DFT results

Within r²SCAN+U+rVV10, NiMo₂O₇ (nickel molybdenum oxide) [P1̄] is found to have a site magnetic moment (max.) of 1.67 μB, a magnetic polarization J of 0.00 T and a min(E_non-FM) − E_FM of -3 meV per magnetic atom.

Within r2SCAN meta-GGA, ordered FeGe₀.₂Si₀.₈ [P3̄m1] is found to have a site magnetic moment (max.) of 1.56 μB, a magnetic polarization J of 0.00 T, an unsigned degree of spin polarisation at E_F of 0.00 % and a min(E_non-FM) − E_FM of -68 meV per magnetic atom.

Within r2SCAN meta-GGA, NaAgFe₂S₄ (sodium silver iron sulfide) [Pc] is found to have a site magnetic moment (max.) of 3.40 μB, a magnetic polarization J of 0.00 T and a min(E_non-FM) − E_FM of -515 meV per magnetic atom.

Within r²SCAN+rVV10, AgAuF₅ (silver gold fluoride) [C2] is found to have a site magnetic moment (max.) of 0.51 μB, a magnetic polarization J of 0.00 T and a min(E_non-FM) − E_FM of -4 meV per magnetic atom.

Within r2SCAN meta-GGA, VFe₂B₄ (vanadium iron boride) [Immm] is found to have a site magnetic moment (max.) of 2.15 μB, a magnetic polarization J of 0.00 T, an unsigned degree of spin polarisation at E_F of 0.00 % and a min(E_non-FM) − E_FM of -21.3 meV per magnetic atom.

Within r2SCAN meta-GGA, Al₃O₅ (aluminum oxide) [P1̄] is found to have a site magnetic moment (max.) of 0.59 μB, a magnetic polarization J of 0.00 T and a min(E_non-FM) − E_FM of -5 meV per magnetic atom.

PrZn₃MnN₄ (praseodymium zinc manganese nitride) [P4̄2m] was studied in r2SCAN meta-GGA (remark: 4f moments left out), where its site magnetic moment (max.) equals 3.39 μB, its magnetic polarization J equals 0.37 T, its unsigned degree of spin polarisation at E_F equals 100 % and its min(E_non-FM) − E_FM equals 12 meV per magnetic atom.

Within r2SCAN meta-GGA, IrSiO₄ [Cmcm] is found to have a site magnetic moment (max.) of 0.39 μB, a magnetic polarization J of 0.00 T and a min(E_non-FM) − E_FM of -5 meV per magnetic atom.